Q: What does revM06 give for Ba₂Sr₂SbBr₅ (space group Immm) (remark: doubtful: it includes the strain energy of another functional's geometry)?
A: The energy of mixing from Sr4SbBr5 and Ba4SbBr5 in the C2/m structure is -27.50 meV/atom.